{"compound": "Sc₃Hf₃MnSe₂", "space_group": "P6̄2m", "method": "MACE-MPA-0 (machine-learned potential)", "remark": "doubtful: it relaxed to a cell whose proportions differ from the given one's by over 8%", "enthalpy of formation [eV per atom]": -0.7}
{"compound": "Fe₄CoAl", "space_group": "P4/mmm", "method": "r²SCAN+rVV10", "remark": "doubtful: it includes the strain energy of another functional's geometry", "enthalpy of formation [eV per atom]": -0.1}
{"compound": "CoAuAgSn₂", "space_group": "P3m1", "method": "HSE06 hybrid DFT", "remark": "doubtful: it includes the strain energy of another functional's geometry", "enthalpy of formation [eV per atom]": 0.1}
{"compound": "ScNbFeSi₂", "space_group": "C2/m", "method": "DFT (PBEsol)", "enthalpy of formation [eV per atom]": -0.7}
{"compound": "MgHg4Se2S2Te", "space_group": "C2", "method": "MS1", "remark": "doubtful: it includes the strain energy of another functional's geometry", "enthalpy of formation [eV per atom]": -0.4}
{"compound": "V₂MoS₆", "space_group": "C2/m", "system": "two-dimensional (2D) nanosheet, 1-layer", "method": "rVV10", "enthalpy of formation [eV per atom]": -0.8}
{"compound": "ordered Zr₁.₅Ti₀.₅NbSb", "space_group": "I4mm", "method": "PET-OMat-S (machine-learned potential)", "enthalpy of formation [eV per atom]": -0.4}
{"compound": "Mg₃PdAl₃SnGe", "space_group": "P6̄", "method": "HSE06 hybrid DFT", "enthalpy of formation [eV per atom]": -0.4}